First-principles data

crystal; symmetry; functional; density of states within about 0.4 eV of the Fermi energy [states/eV per atom]
LaCuO3; R-3c; r²SCAN-L; 0.259